DFT results

Q: What does PBEsol give for the (100) surface of BaZrN2 (P4/nmm) (8.3 Å film)?
A: The electron affinity is 1.27 eV.